[DFT (LDA)] W2MoNbSe8 (space group Pmm2, #25): formation energy = -0.7 eV per atom
[DFT-r2SCAN] MoWGe2Si2 (space group Amm2, #38), neutral Ge vacancy (VGe) (next to 2 Ge, 2 Mo, 3 Si and 3 W), 36-atom cell: mean outward shift of the defect site's first shell of neighbours = -0.057 Å, largest shift of a host atom = 0.219 Å
[DFT-PBEsol] Al3GaIn2P5N (space group P31m, #157) (remark: doubtful: it includes the strain energy of another functional's geometry): formation energy = -0.4 eV per atom
[PBEsol+U] ZnO (space group F-43m): theoretical widest gap near the Fermi level = 1.139 eV, theoretical gap between filled and empty levels = 1.139 eV [experiment: band gap 3.27 eV (zinc blende)]
[DFT-PBE] Al4HfBa (space group F-43m, #216), Zr dopant on a Hf site (ZrHf), 1 in 4: substitution energy = -0.5 eV
[DFT-PBEsol] NaC(110) surface (space group I41/acd, #142), 9.5 Å film: electron affinity = 1.6 eV
[DFT-PBE] Al2CuNi (space group P2/m, #10): density of states within about 0.4 eV of the Fermi level = 0.370 states/eV per atom
[PBEsol+D3] Al2Ga3InP6 (space group P1, #1), neutral interstitial P (P_{i}), 24-atom cell (remark: doubtful): net spin moment of the cell = 0.000 μB, largest spin moment on one atom = 0.000 μB
[DFT-PBE] ZnMgO2(11-20) surface (space group P3m1, #156), 9.9 Å film: ionization potential = 5.8 eV
[DFT-PBE] polar orthorhombic HfO2 (space group Pca21, #29) (remark: doubtful: it includes the strain energy of another functional's geometry): formation energy = -3.4 eV per atom [experiment: HfO2 (phase not stated): formation enthalpy -271.5 kcal/mol (298 K)]
[AM05] Ni2GeSi (space group Pmn21, #31) (remark: doubtful: it includes the strain energy of another functional's geometry): formation energy = -0.4 eV per atom
[r2SCAN+D4] CsKBi2O6 (space group Fm-3m): volume = 16 Å³ per atom
[DFT-PBEsol] rock-salt TaC (space group Fm-3m), (110) surface, 11.1 Å film: work function = 4.2 eV [experiment: TaC (Fm-3m): work function 3.8 eV]
[DFT (LDA)] NiPdGeSi (space group Pmn21, #31): density of states within about 0.2 eV of the Fermi level = 0.257 states/eV per atom
[DFT-PBEsol] TaWGe2Si2 (space group C2/m), (100) surface, 16.4 Å film: density of states within about 0.2 eV of the Fermi level = 0.499 states/eV per atom
[DFT-PBE] orthorhombic NiGe (space group Pnma), (010) surface, 3.5 Å film: work function = 4.8 eV
[PBE+D3(BJ)] Al2PAs(11-20) surface (space group R3m, #160), 5.9 Å film: ionization potential = 5.2 eV
[PBE+D3(BJ)] AlIn2Ga9Se3S9 (space group P31m): hole mass (harmonic mean over directions) = 0.375 m_e, energy of mixing from InGa3SeS3 and AlGa3SeS3 in the P3m1 structure = -7.549 meV/atom
[PET-OMAD-S (machine-learned potential)] NbAs (space group I41md), (100) surface, 6.9 Å film: surface energy = 2.3 J/m²
[DFT (LDA)] MoAl5 (space group P6322), Si substituting for Al (site 2 of 3), 1 in 30: density of states within about 0.4 eV of the Fermi level = 0.215 states/eV per atom
[rVV10] FeMnCl4 (space group C2/m, #12): net magnetic moment = 1.5 μB per atom
[SevenNet-l3i5 (machine-learned potential)] Ag2Sr (space group Imma, #74), Hf dopant on a Sr site (HfSr), 1 in 8: substitution energy = 2.6 eV
[DFT-PBEsol] Ga3Li(111) surface (space group Pm-3m, #221), 9.3 Å film: mean distance to the nearest neighbour = 2.790 Å, distance between the film's outermost nuclei = 7.370 Å, shortest distance between two atoms = 2.780 Å
[rev-vdW-DF2] GeIn2Te4 (space group R-3m): formation energy = -0.2 eV per atom
[PET-OMAD-S (machine-learned potential)] SnInAu(11-20) surface (space group P3m1, #156), 7.5 Å film: surface energy = 0.6 J/m²
[r2SCAN+D3(BJ)] Al4P2AsSb(11-20) surface (space group R3m, #160), 6.1 Å film: theoretical band gap = 0.3 eV
[DFT-PBE] Nb2CaBaO6 (space group P4mm, #99), Na dopant on a Ca site (NaCa), 1 in 4: substitution energy = 0.7 eV
[DFT-PBEsol] Ti2GaAs3 (space group P-6m2), Ge substituting for As (next to 3 Ga and 3 Ti), 1 in 12: density of states within about 0.4 eV of the Fermi level = 0.572 states/eV per atom
[DFT-PBEsol] Ti2SiGe (space group C2/m, #12), Sb dopant on a Si site (SbSi), 1 in 7: substitution energy = 0.6 eV
[DFT-PBE] AlSc4N5(110) surface (space group I4/mmm, #139), 8.9 Å film: mean distance to the nearest neighbour = 2.122 Å, distance between the film's outermost nuclei = 6.702 Å, shortest distance between two atoms = 1.995 Å
[PET-OMat-S+D3(BJ) (machine-learned potential)] ZnCdMgO3 (space group P3m1, #156), neutral Zn vacancy (VZn), 24-atom cell, from the pure elements: formation energy = 5.6 eV
[DFT-PBEsol] Si2CGe (space group Pmn21), (100) surface, 10.1 Å film: mean distance to the nearest neighbour = 1.996 Å, distance between the film's outermost nuclei = 9.678 Å, shortest distance between two atoms = 1.804 Å